First-principles data

- Au3 Mg1 Mn2 (space group P4/mmm): r2SCAN+rVV10 (remark: not the ground state) DOS near EF (about ±0.2 eV) 0.393 states/eV per atom, spin polarization near the Fermi level -29.98 %, largest local magnetic moment (spin contribution) 4.272 Bohr magnetons
- Co4 Fe1 Ti3 (space group Im3̄m): vdW-DF-cx DOS near EF (about ±0.2 eV) 1.508 states/eV per atom, spin polarization near the Fermi level -45.31 %, largest local magnetic moment (spin contribution) 2.416 Bohr magnetons
- TaTiZnGa (space group I-4m2), on the lattice of ZrTiZnGa: PBEsol DOS near EF (about ±0.2 eV) 0.612 states/eV per atom, ⟨vF⟩ 4.055 10⁵ m/s, orientationally averaged unscreened plasma frequency 4.284 eV, intraband plasma energy for polarisation parallel to the basal plane 4.865 eV, c-axis Drude plasma frequency 2.777 eV, ρ × λ (directional average) 12.39 10⁻¹⁶ Ω m²
- B2 Nb1 Ti2 (space group P4/mbm): rev-vdW-DF2 DOS near EF (about ±0.2 eV) 0.819 states/eV per atom
- Ta3 Ti1 (space group P4/mmm): N12-SX DOS near EF (about ±0.2 eV) 1.148 states/eV per atom, ⟨vF⟩ 5.600 10⁵ m/s
- In3Sn (space group Pm-3m): WC (remark: doubtful) DOS near EF (about ±0.2 eV) 0.432 states/eV per atom
- Al1 As2 Ga3 N2 (space group R3m): r²SCAN DOS near EF (about ±0.2 eV) 0.108 states/eV per atom
- Cu1 Nb4 Sn1 (space group I422), constrained to the Nb₄CuGa lattice: PBEsol DOS near EF (about ±0.2 eV) 0.732 states/eV per atom
- Al1 Hf1 S1 (space group P4/nmm), constrained to the HfGaS lattice: r2SCAN+rVV10 DOS near EF (about ±0.2 eV) 0.299 states/eV per atom
- Hf1 P1 Ti1 (space group P6̄2m): r²SCAN DOS near EF (about ±0.2 eV) 0.868 states/eV per atom
- Cu1 Ga2 Pd1 Ti2 (space group P6̄m2): r²SCAN DOS near EF (about ±0.2 eV) 0.750 states/eV per atom, orientationally averaged unscreened plasma frequency 4.649 eV, intraband plasma energy for polarisation parallel to the basal plane 3.013 eV, c-axis Drude plasma frequency 6.832 eV, ρ × λ (directional average) 9.313 10⁻¹⁶ Ω m², in-plane ρ0 × λ (⊥ c) 20.44 10⁻¹⁶ Ω m²
- Ag1 Al2 Li1 (space group P4/mmm), constrained to the PdAgAl₂ lattice: v2-sregTM DOS near EF (about ±0.2 eV) 0.281 states/eV per atom, ⟨vF⟩ 9.058 10⁵ m/s